r2SCAN+rVV10 predicts that AuAg₃I₄ (Pm3̄m) has a cell volume per atom of 27.5 Å³ per atom.